rhombohedral ZnP2N4 [R-3, no. 148]; r²SCAN; elastic shear modulus 108 GPa; Young's modulus 280 GPa
monoclinic ordered BeGe0.5Si0.5N2 [P2_1, no. 4]; r²SCAN; elastic shear modulus 171 GPa; Young's modulus 409 GPa
monoclinic Li2FeAuO4 [P2/m, no. 10]; r2SCAN+U; elastic shear modulus 44 GPa; Young's modulus 115 GPa
tetragonal CdAs4 [P4_12_12, no. 92]; r2SCAN+rVV10; elastic shear modulus 23 GPa; Young's modulus 61 GPa
orthorhombic Sc3Zr2 [Cmcm, no. 63]; r2SCAN+rVV10; elastic shear modulus 39 GPa; Young's modulus 100 GPa
Cs2NiTe2 [Cmmm]; r2SCAN+rVV10; elastic shear modulus 12 GPa; Young's modulus 31 GPa
cubic RhIrP [F-43m, no. 216]; r²SCAN; elastic shear modulus 102 GPa; Young's modulus 271 GPa
tetragonal ZnGeAs2 [P-4m2, no. 115]; r2SCAN+rVV10; elastic shear modulus 43 GPa; Young's modulus 107 GPa
InSb2Se4Cl [C2/m]; r2SCAN+rVV10; elastic shear modulus 16 GPa; Young's modulus 41 GPa
TiTa13C7 [P3]; r²SCAN; elastic shear modulus 157 GPa; Young's modulus 394 GPa
orthorhombic HfTa2Nb5 [Cmmm, no. 65]; r²SCAN; elastic shear modulus 33 GPa; Young's modulus 92 GPa
tetragonal CuAlSi2As4 [P-42c, no. 112]; r²SCAN; elastic shear modulus 50 GPa; Young's modulus 125 GPa